Computed values

1. As2S9 (R32, rhombohedral): r2SCAN+rVV10 effective hole mass mh* along the direction of smallest mass 4.72 mₑ, highest hole effective mass in any crystal direction 44.26 mₑ, absolute VBM offset between spin channels 0.00 eV, splitting between the top two valence bands at the VBM 0.34 eV
2. TaMgTl3K8O3F12 (I4mm, tetragonal): r2SCAN ρ_calc 4.65 g/cm3, energy above the convex hull of competing phases 36 meV atom⁻¹, atomization energy per atom 4.28 eV per atom
3. InPaO4 (I41/a): r2SCAN enthalpy of formation -3.00 eV per atom
4. Ag3SnGe4P6 (I-42m), (001) surface: r2SCAN (remark: may be polar) specific surface energy 0.84 J m⁻²